{"compound": "CoPS (cobalt phosphosulphide)", "space_group": "No. 14", "system": "(010) facet, 10.7 Å film", "method": "HSE06", "valence band maximum below the vacuum level [eV]": 5.5}
{"compound": "Ge1 Ni3", "space_group": "No. 139", "system": "(100) facet, 5.4 Å film", "method": "SCAN+rVV10", "electron work function [eV]": 4.9}
{"compound": "delafossite silver indium oxide", "system": "Sc-on-Ag substitution (ScAg), 1 in 7", "method": "r2SCAN", "unit-cell edge length a [Å]": 3.293, "unit-cell edge length c [Å]": 19.07, "mean dopant-site bond length (CN = 2) [Å]": 1.985, "relative variation of the volume per atom [%]": 1.140}
{"compound": "Be2ZnTe3", "space_group": "Cc", "system": "Cu substituting for Zn, 1 in 6", "method": "PET-OMat-S (machine-learned potential)", "substitutional energy [eV]": 0.7}